TaNb3Co4P4 in No. 6 was studied in HSE06, where its calculated Eg equals 0.00 eV.
Within HSE06, ZrTiGe2O8 in No. 82 (+1.2% biaxial strain in the (001) plane) is found to have an out-of-plane strain normal to (001) of -1.148 %.